{"compound": "AlLaSi2", "space_group": "P-3m1, No. 164", "method": "DFT-r2SCAN", "incompressibility [GPa]": 79}